1. free pair of neutral chromium and strontium atoms, lowest electronic state located, positive if the negative end points away from Sr: scalar-relativistic r2SCAN dipole moment (1.2 Å apart) -0.20 D, dipole moment (1.3 Å apart) 0.03 D, dipole moment (1.4 Å apart) 0.40 D, dipole moment (1.5 Å apart) 0.92 D, dipole moment (1.6 Å apart) 1.58 D, dipole moment (1.8 Å apart) 4.35 D
2. an isolated pair of neutral Fe and Pd atoms, lowest electronic state found, positive if the Pd end is positive: scalar-relativistic r2SCAN dipole moment (0.3 Å apart) 0.50 D, dipole moment (0.35 Å apart) 1.98 D, dipole moment (0.4 Å apart) 1.97 D, dipole moment (0.45 Å apart) 2.25 D, dipole moment (0.5 Å apart) 3.27 D, dipole moment (0.6 Å apart) -0.50 D
3. gaseous [HfEt4]2: PBE0-D3(BJ) dipole moment 3.03 D, HOMO energy -6.45 eV, computed HOMO-LUMO gap 5.26 eV, zero-point energy 1341.0 kJ/mol, standard entropy at 298 K 846 J/(mol K), harmonic wavenumber of the strongest infrared band 3020 cm-1
4. gaseous CrO2(SiH3)Cl: ωB97X-D3(BJ) (remark: a species has a lower, rearranged form) dipole moment 2.05 D
5. gaseous WCl3(NH2)3: PBE0-D3(BJ) dipole moment 7.38 D, HOMO energy -8.02 eV, computed HOMO-LUMO gap 4.73 eV, zero-point energy 222.3 kJ/mol, standard entropy at 298 K 424 J/(mol K), harmonic wavenumber of the strongest infrared band 687 cm-1
6. gaseous AlH2(OiPr), name: dihydrido(isopropoxo)aluminium: ωB97M-V without VV10//ωB97X-D3(BJ) dipole moment 0.99 D
7. gaseous Ti(SiCl3)Cl3, name: trichloro(trichlorosilyl)titanium: ωB97M-V without VV10//ωB97X-D3(BJ) dipole moment 1.40 D
8. gaseous SbH2(iPr): PBE0-D3(BJ) dipole moment 1.03 D, HOMO energy -6.79 eV, computed HOMO-LUMO gap 6.31 eV, zero-point energy 280.3 kJ/mol, standard entropy at 298 K 349 J/(mol K), harmonic wavenumber of the strongest infrared band 1945 cm-1
9. gaseous ScCl3(AsH3): PBE0-D3(BJ) dipole moment 4.38 D, HOMO energy -8.78 eV, computed HOMO-LUMO gap 6.71 eV, zero-point energy 73.6 kJ/mol, standard entropy at 298 K 418 J/(mol K), harmonic wavenumber of the strongest infrared band 460 cm-1
10. an isolated pair of neutral Ni and Pt atoms, lowest electronic state found, positive if the Pt end is positive: scalar-relativistic r2SCAN dipole moment (1.4 Å apart) 0.15 D, dipole moment (1.5 Å apart) -0.40 D, dipole moment (1.6 Å apart) -0.82 D, dipole moment (1.8 Å apart) -1.70 D, dipole moment (2 Å apart) -2.05 D
11. free pair of neutral aluminum and palladium atoms, lowest electronic state located, positive if the negative end points away from Pd: scalar-relativistic r2SCAN dipole moment (0.2 Å apart) -0.74 D, dipole moment (0.25 Å apart) -1.74 D, dipole moment (0.3 Å apart) -2.56 D, dipole moment (0.35 Å apart) -1.73 D, dipole moment (0.4 Å apart) 0.00 D, dipole moment (0.45 Å apart) 0.19 D
12. gaseous Ni(C7H14NS2)2 (C7H14NS2 has SMILES CCCCN(CC)C(=S)[S-]), from the crystal with space group P21/c, 2 formula units per primitive cell: rev-vdW-DF2 dipole moment 0.39 D, lowest harmonic wavenumber 10 cm-1, mean Ni-S bond length 2.199 Å